Calculated properties

1. Ge4 S3 Se5 (C2): PBE0@PBE calculated band gap 3.4 eV